Simulation summary

| crystal | symmetry | system | method | remark | result |
|---|---|---|---|---|---|
| diffusion of the pair of substitutional Zr and a vacancy on Si sites along the (211) twin boundary in C11b WSi2 | - | - | RPBE | not checked against measurements | migration activation energy E_a,m parallel to [1-20] 3.63 eV; migration activation energy E_a,m parallel to [21-5] 3.63 eV; excess migration barrier over bulk for the easiest direction 1.98 eV |
| bare wurtzite ZnO(10-10) surface | - | C atom (bonded to 2 H, C and S) of intact adsorbed EtSH, areal coverage of 0.75 per square nanometer | PBEsol ΔSCF on r2SCAN+rVV10 geometries | its lab check passed, but had no case like this; at best metastable, as a reacted form is lower | C 1s BE (vs. E_vac of the adsorbate-free surface, one-point calibration to experiment) 291.18 eV |
| zinc-blende ZnS | F-43m | P_S center, defect charge of -1 | r2SCAN | such values missed their lab check, which had only other elements | average change in zinc 2p binding energy from its perfect-crystal value for 4 atoms 2.3 Å from the defect center (initial-state approximation) -0.73 eV; average change in sulfur 2p binding energy from its perfect-crystal value for 12 atoms 3.8 Å from the defect center (initial-state approximation) -0.45 eV |
| 4H-SiC | - | Nb_Si center, 4H structure, k site of the Si sublattice, defect charge -1, 2 unpaired spins, scattering by free electrons and holes omitted, mean over crystal directions | HSE06 (partly with r2SCAN force constants) + T-matrix and Boltzmann transport | the same calculation in r2SCAN missed its lab check on dopants that give free carriers; the defect's scattering is probably a little low; leaves out scattering by the defect's spin or reorientation; rough, as it's largely extrapolated to long waves; rough, as its electronic state depends on the k-points | lattice thermal conductivity at 300 K for a defect concentration of 1 × 10²¹ cm⁻³ 61.0 W m⁻¹ K⁻¹ |
| beta-Ga2O3 (C2/m) containing 1.6×10²¹ arsenic atoms per cubic centimeter in place of 4.17% of its gallium atoms | - | neutral dopants in a periodic cell, adjacent to 6 O, pure-host r2SCAN lattice, site on a mirror plane (m) | r2SCAN | not checked against measurements; another form is close in energy, and other methods may prefer it | average bond length around As 2.120 Å; length of the shortest bond to arsenic 1.937 Å; d_max(As–NN) 2.323 Å; As off-centering distance 0.10 Å; average distance from the original host atom to its nearest neighbors before substitution 1.998 Å; mean linear strain ε_lin if the fixed-cell constraint were released 0.464 % |
| AlN(10-10) with each surface Al terminated by one F and each surface N by one H | - | etch step *Al + *NH2 + HBr(g) → *Al-Br + NH3(g) (HBr turning NH2 into NH3; once the site has reacted with 1 HBr), simulation cell of 0.93 nm² | RPBE//r2SCAN+rVV10 | not checked against measurements; includes the relief of any strain from the step before; the reference surface relaxed to a lower form | ΔE (separated reactants → separated products) 0.61 eV; relative energy of the adsorbed product state (separated reactants = 0) 3.18 eV |
| surface step MoO2(CH3)I* + H* → MoO2I* + CH4* on the (111) face of molybdenum | - | - | r2SCAN+rVV10//rev-vdW-DF2 | this method puts whole depositions too far uphill; a pose with a barely broken bond is lower | reaction energy relative to isolated adsorbed species, without coadsorbate interactions 0.15 eV |
| short-circuited HfN(111)/Zn0.67Mg0.33O(0001)/HfN(111) capacitor with a wurtzite film and N-terminated electrodes | - | 8-cation-plane alloy slab with ordered zigzag chains of the minor cation, HfN in the NaCl structure epitaxially strained to the slab, atomically abrupt contacts, no domain walls | r2SCAN+rVV10 | not checked against measurements; an electrode reconstructed; a band edge is near the Fermi level in r2SCAN+rVV10, so carriers may spill into the film | zero-field out-of-plane polarisation of the structure at the film centre, referenced to the layered hexagonal structure 80.7 μC/cm2; D-field in the middle of the film 79.4 μC/cm2 |
| bilayer of PtSSe (Se-Pt-S from the bottom) on PtSSe (S-Pt-Se from the bottom) in AbC CaB stacking | - | stacking notation starts at the bottom, capitals mark anions | HSE06-D3(BJ) on r2SCAN+rVV10 geometries | not checked against measurements; sensitive to the layer spacing, which this method didn't relax | stacking energy relative to AbC AbC 165.58 meV per unit cell |
| additional He atom in a-TaN | - | ensemble average over cells, tunneling effects ignored | RPBE + harmonic transition-state theory on rescaled r2SCAN geometries and vibrations | not checked against measurements; one hop may have a higher saddle; an unconverged hop may be higher; the chain of hops may not join up in DFT; mostly host atoms move at a saddle, so the prefactor is poor; for H in metallic glasses such barriers are mostly above the measured ones; a learned potential made the glass; may be off by several orders of magnitude | common logarithm of the diffusion coefficient D (m² s⁻¹) at 25 °C -59.6; common logarithm of the diffusion coefficient D (m² s⁻¹) at 100 °C -48.9; common logarithm of the diffusion coefficient D (m² s⁻¹) at 400 °C -30.1 |
| amorphous phase of In-Ga-Zn-O with 2:1:3 cation stoichiometry | - | O atom (bonded to 4 In and 1 Zn; to 3 In and 1 Zn without the defect; 3.46 Å from the defect) at an O vacancy holding one H (charge -1; as H on metal; the missing O was bonded to 2 In and 2 Zn; nearest metals In at 1.4 Å, In at 2.3 Å, Zn at 2.4 Å, Zn at 3.1 Å and Zn at 3.1 Å) | LAK on r2SCAN geometries | such values missed their lab check; a learned potential made the glass; it may ionize in a larger cell; metals trap two of the electrons, and in HSE06 such forms are almost never as stable as charge +1 | oxygen-17 quadrupolar coupling C_Q 1.94 MHz |
| bare monoclinic HfO2(001) | - | surface Hf atom (bonded to 6 O, and to O of the adsorbate; 1.0 Å below the adsorbate-free surface's top heavy atom) beside reacted Si(OEt)4 (split into C6H15O3Si (on Hf and O) and C2H5O (on Hf)), coverage 0.95 per nm² | PBEsol ΔSCF on r2SCAN+rVV10 geometries | its lab check passed, but had no case like this; the surface is metastable, as it has a lower form; its calibration, in a metal, may not carry over; other products may be lower; less sure for a transition metal in a compound | Hf 4f7/2 BE (vs. E_vac of the adsorbate-free surface, one-point calibration to experiment) 21.61 eV |
| a-SiO2 with 4.1 surface OH sites per nm² | - | band of the antisymmetric C-H stretch of CH3 bonded to C (4 modes per cell) at the reacting site before the step O-H* + (O)2Hf(NEtMe)2* → (O)3Hf(NEtMe)* + HNEtMe (earlier: Hf(NEtMe)4 binds at O-H and loses NEtMe as HNEtMe, then the grafted group loses NEtMe as HNEtMe to another O-H), in-plane cell area of 1.5 nm² | PBEsol | not checked against measurements; one small patch, and a learned potential made the glass | I_IR per cell (E ⊥ surface) 3.8 km/mol |
| rhombohedral LaAlO3 | R-3c | Ti on Al's site, net spin 0 μB at charge +1 and 1 μB at charge 0 | HISS | such values missed their lab check | E_rel (q = +1, from the q = 0 geometry) 1.14 eV; HR factor, q = +1, starting at the q = 0 geometry 22; effective mode energy in charge state +1, one-dimensional +1/0 configuration coordinate 46 meV; E_rel (q = 0, from the q = +1 geometry) 1.14 eV; HR factor, q = 0, starting at the q = +1 geometry 22; effective mode energy in charge state 0, one-dimensional +1/0 configuration coordinate 45 meV |
| oxygen interstitial close to the amorphous HfO2/amorphous InGa3Zn2O8 interface | - | 0.2 Å into the amorphous InGa3Zn2O8 from interface 1, bonded to 1 Hf + 1 O + 1 Zn at charge 0, bonded to 1 Hf + 1 In + 1 Zn at charge -2, Fermi level at the VBM of amorphous InGa3Zn2O8, against O2 molecules | r2SCAN | one site in one model; not converged with the cell's size; not checked against measurements | formation energy, charge state 0 0.85 eV |
| single Pb atom on Se-deficient freestanding monolayer 1T-HfSe2, with a closest pair of Se atoms removed from the top and bottom surfaces | - | initial adsorption site, periodic layer of 46 atoms per supercell | HSE06+rVV10 on r2SCAN+rVV10 geometries | the spin state depends on the k-mesh | highest occupied level relative to vacuum on the atom side -4.86 eV; LUMO level, with the atom-side vacuum level as zero -4.56 eV |
| the transition state of the gas-phase protolysis Hf(NH2)I3 + NH3 → Hf(NH2)2I2 + HI | - | singlet path | ωB97X-D3(BJ) | - | length of the breaking Hf–I bond 3.55 Å; Mayer bond order (MBO) of the Hf–I bond being broken 0.21; length of the breaking H–N bond 1.81 Å; Mayer bond order (MBO) of the H–N bond being broken 0.11; Hf-N distance (forming bond) 2.06 Å; Mayer bond order of the developing hafnium–nitrogen bond 1.01 |
| PH3 on the hydrogen-terminated diamond (111) surface (one H per top-layer C atom) | - | coverage 1.14 × 10¹⁴ cm⁻², molecular state | rev-vdW-DF2//r2SCAN+rVV10 | not checked against measurements | adsorption energy, defined as E(adsorbate/surface) − E(surface) − E(free adsorbate) -0.15 eV |
| amorphous InGaO_x (In/Ga = 1/1) | - | Ga atom (bonded to 4 O; 3.89 Å from the defect) at interstitial H (charge -1; as H on metal; nearest metals In at 1.8 Å, In at 2.1 Å, In at 3.1 Å, Ga at 3.3 Å and Ga at 3.3 Å) | LAK on r2SCAN geometries | such values missed their lab check; a learned potential made the glass; usually not the lowest form at this charge; includes a lasting rearrangement of the glass; the sign means little, as η is near 1 | nuclear quadrupole coupling constant C_Q of ⁷¹Ga 16.4 MHz |
| thermal (plasma-free) ALD of Pt on Pt(111), Pt(CH3)2(CO)2 + CH3CH2OH chemistry | - | doses: 10 Pa for 2 s then 100 Pa for 10 s, with 5 s purges | a mean-field microkinetic model on RPBE//rev-vdW-DF2 (worse than guessing on published processes) | this model missed its lab check; the model has no sink for the precursor's carbon, so any that stays limits growth; self-limited growth, with solid C favoured | net number of Pt atoms deposited per unit area per cycle at 100 °C 0.19 atoms/nm²; net number of Pt atoms deposited per unit area per cycle at 200 °C 4.8 atoms/nm² |
| monoclinic ZrO2 | P21/c | Ga on Zr's site next to Sr on Zr's site, charge -3 | r2SCAN | such values missed their lab check | O 1s binding energy shift from the defect-free crystal in the initial-state approximation, for one atom 3.3 Å from the defect centre (lower value of 2 site types at this distance) -1.03 eV; O 1s BE shift vs. defect-free bulk in the initial-state approximation (single atom 3.3 Å from the defect centre, higher-valued of 2 environments at this distance) -0.95 eV; initial-state shift in O 1s core-electron binding energy (ΔCEBE) from its perfect-crystal value, for a single atom 3.4 Å from the defect center -1.29 eV; initial-state shift in O 1s core-electron binding energy (ΔCEBE) from its perfect-crystal value, for a single atom 3.5 Å from the defect center -0.52 eV; initial-state shift in O 1s core-electron binding energy (ΔCEBE) from its perfect-crystal value, for a single atom 3.9 Å from the defect center -0.34 eV; initial-state shift in O 1s core-electron binding energy (ΔCEBE) from its perfect-crystal value, for a single atom 4.0 Å from the defect center -0.82 eV |
| zinc-blende GaSb | F-43m | Bi_Ga center | r2SCAN+rVV10 with HSE06 band edges | an unsure finite-size correction; spin-orbit coupling matters here, and is left out | ε(+/0) − E_v 0.48 eV; donor ionization energy (+/0) 0.40 eV |
| Ta_4 on single-layer MoTe2 | - | most stable configuration found, no reaction with the surface | r2SCAN+rVV10 | this method missed its lab check | formation energy per metal atom (reference: bulk metal) 3.38 eV; cluster binding energy per atom with respect to atoms in vacuum (> 0 if bound) 4.92 eV; E_frag (2 + 2 atoms, fragments adsorbed) 5.57 eV |
| gaseous Zr(OMe)4(NHMe2) | - | name: (dimethylamine)tetramethoxozirconium | r2SCAN-D4//ωB97X-D3(BJ) | not checked against measurements | IP_vert 8.14 eV |